Calculated properties

r²SCAN gives NaSc4F12 (I4/mmm) a scandium 3d density of states at the Fermi energy per eV per scandium atom of 1.15 and a fluorine 2p density of states at the Fermi energy per eV per fluorine atom of 0.014.